Calculated properties

| compound | space group | system | method | remark | result |
|---|---|---|---|---|---|
| HfO$_2$/SiO$_2$ (IL)/Si(110) | - | Si atom (bonded to 4 O at 1.58 to 1.68 Å; 2.8 Å from the defect's centre; 1.5 Å into the amorphous SiO2 from the SiO2/HfO2 interface nearest the channel's upper face) at an O vacancy (charge +2; 0.6 Å into the amorphous SiO2 from the SiO2/HfO2 interface nearest the channel's upper face) in a stack | PBEsol ΔSCF on HSE06 geometries | atoms' shifts narrowly missed their lab check; one small model of the interface; includes a wider rearrangement of the stack; the frozen core made Si's shifts 12% too large in test molecules | core-level Si 2p binding-energy shift (relative to the same atom without the defect) 1.01 eV; initial-state part of the Si 2p shift (relative to the same atom without the defect) 0.99 eV; final-state (screening) part of the Si 2p shift (relative to the same atom without the defect) 0.02 eV |
| alpha-aluminium oxide | R-3c | hydrogen at an interstitial site next to zinc replacing aluminum, charge +2, spin 1, about C1 symmetry, nucleus: H with 1 O at 0.99 Å, part of the defect, 2.93 Å from the atom with the most spin | DFT-HSE06 | - | isotropic ¹H hyperfine coupling a -0.30 MHz; axial ¹H hyperfine coupling b (A∥ = a + 2b) 2.25 MHz; net spin on the atom (in its Voronoi cell) 0.001 electrons |
| a-Ga-Zn-O (cation ratio Ga:Zn = 1:5) | - | O atom (of a hydroxyl; neighbours Ga at 1.93 Å (which has 4 O), Zn at 2.07 Å (4 O), Zn at 2.31 Å (5 O); H at 0.969 Å; 0.97 Å from the defect) at interstitial H (charge +1; as a hydroxyl; nearest metals Ga at 2.5 Å, Zn at 2.6 Å, Zn at 2.9 Å, Zn at 2.9 Å and Zn at 3.0 Å) | LAK on r2SCAN geometries | such values missed their lab check; a learned potential made the glass | quadrupole coupling C_Q of ¹⁷O -7.03 MHz; field-gradient asymmetry η 0.46 |
| Ge(110), with one H on each top Ge atom | - | etch step (*Ge)(*GeH)2Ge(OCH3) + H2O(g) → (*Ge)(*GeH)Ge(OCH3)(OH) + *GeH2 (H2O breaking the Ge-Ge chain bond), 1.36 nm² cell | RPBE//r2SCAN+rVV10 | r2SCAN+rVV10 missed its lab check on barriers | activation barrier (from the adsorbed state) 2.41 eV; transition-state energy (relative to the separated reactants) 2.46 eV; reverse barrier 0.78 eV; overall barrier (largest rise from any state to a later one) 2.46 eV |
| 1T-hafnium disulphide | P-3m1 | silver replacing hafnium, at the chemical-potential limit giving the lowest formation energy, Δμ(Ag) = -0.09 eV, Δμ(Hf) = -5.1 eV (elemental references) | r2SCAN+rVV10 with HSE06 band edges | not checked against measurements | formation energy with Fermi level at valence band top (charge +1) 2.16 eV; formation energy with Fermi level at valence band top (charge 0) 2.30 eV; formation energy with Fermi level at valence band top (charge -1) 2.75 eV; formation energy with Fermi level in mid gap 1.82 eV |
| a-In-Zn-O (cation ratio In:Zn = 2:1) | - | O atom (neighbours In at 2.04 Å (which has 6 O), In at 2.05 Å (5 O), In at 2.11 Å (5 O)), defect-free, melt-quenched sample 8, broadened by 1 eV, energy scale aligned to the experimental peak of ZnO | r2SCAN with half a core hole | not checked against measurements; a learned potential made the glass | peak cross-section of the O K-edge absorption (1st of 2 peaks) 0.68 Mb; peak cross-section of the O K-edge absorption (2nd of 2 peaks) 1.09 Mb |
| HfO$_2$ (polar orthorhombic Pca2₁) doped with Ca on 6.25% of the cation sublattice and charge-balanced by vacancies on 3.12% of O sites | - | ε = 0% (biaxial), (001) film, Hf$_{30}$Ca$_2$O$_{62}$ SQS supercell, uniform P reversal along the tetragonal-mediated path | DFT (LDA) | the same calculation in r2SCAN+rVV10 missed its lab check; the tetragonal structure is distorted; real films switch at far lower fields | intrinsic coercive field from the path's steepest slope (forward) 15.8 MV/cm; intrinsic coercive field from the path's steepest slope (backward) 11.1 MV/cm |
| sinoite (disilicon dinitride oxide) | - | phosphorus replacing silicon next to phosphorus replacing silicon, charge state 0 | DFT-r2SCAN | such values missed their lab check | initial-state N 1s binding-energy shift from the perfect crystal (one atom 2.8 Å from the defect's centre) 0.72 eV; initial-state Si 2p binding-energy shift from the perfect crystal (mean over 2 atoms 3.1 Å from the defect's centre) -0.02 eV; initial-state O 1s binding-energy shift from the perfect crystal (one atom 3.3 Å from the defect's centre) 0.61 eV; initial-state Si 2p binding-energy shift from the perfect crystal (one atom 3.5 Å from the defect's centre) 0.04 eV; initial-state Si 2p binding-energy shift from the perfect crystal (one atom 3.6 Å from the defect's centre) -0.04 eV; initial-state N 1s binding-energy shift from the perfect crystal (one atom 3.7 Å from the defect's centre) 0.07 eV |